Computed values

[DFT (PBEsol)] hexagonal Co3Zn2O8 (P63mc, no. 186), Mg-for-Zn substitution (Mg_Zn) (4-fold site), substituted fraction x = 1/4: substitution energy = -2.34 eV
[PBE+D3(BJ)] LiPN2 (I-42d), (110) surface, 6.4 Å film: calculated band gap = 2.97 eV
[r2SCAN+D3(BJ)] tetragonal ordered CsPbBr2.5Cl0.5 (I4/mmm, no. 139) (remark: doubtful: it includes the strain energy of another functional's geometry): formation energy = -1.68 eV/atom
[r2SCAN meta-GGA] rhombohedral ScInO3 (R-3, no. 148), (0001)-oriented surface, film thickness 14.3 Å: surface energy = 1.37 J/m2
[PBE+D3(BJ)] monoclinic Mg2ZnCl6 (C2/m, no. 12), freestanding sheet, 2-layer: cleavage energy = 0.20 J/m2
[SevenNet-l3i5 (machine-learned potential)] tetragonal Ni3Cu (I4/mmm, no. 139), (100)-oriented surface, film thickness 3.5 Å: surface energy = 1.78 J/m2
[PBE+D3] rhombohedral Au6AsPS6 (R3, no. 146) (remark: doubtful: it includes the strain energy of another functional's geometry): energy of mixing from Au3AsS3 and Au3PS3 in the R3c structure = 1.538 meV/atom
[r2SCAN meta-GGA] trigonal GaAl2Sb3 (P3m1, no. 156), neutral Sb antisite on the Al site (Sb_Al) (site 4 of 4), 36 atoms/cell: mean outward shift of the defect site's first shell of neighbours = 0.265 Å, largest shift of a host atom = 0.314 Å